Computed values

| Compound | Symmetry | Case | Functional | Remark | Seebeck coefficient at 300 K (doping 1e+18 per cm³) [μV/K] | Seebeck coefficient at 300 K (doping 1e+19 per cm³) [μV/K] | Seebeck coefficient at 300 K (doping 1e+20 per cm³) [μV/K] | Seebeck coefficient at 300 K (doping 1e+21 per cm³) [μV/K] |
|---|---|---|---|---|---|---|---|---|
| InS$_2$Tl | R-3m | holes | r2SCAN + spin-orbit coupling | The undoped crystal's own electrons and holes change the coefficient by 10 μV/K or more up to 10¹⁸ per cm³ at 900 K, and the second set's often at heavier doping and lower temperature too. Those values hang on the gap, and on giving electrons and holes the same relaxation time. r2SCAN usually makes a gap too narrow. HSE06 gives these bands a gap of 1.21 eV | 464 | 268 | 96 | 24 |
| F$_4$O$_5$Sr$_3$Ti$_2$ | I4/mmm | holes | HSE06 + spin-orbit coupling | - | 591 | 393 | 203 | 50 |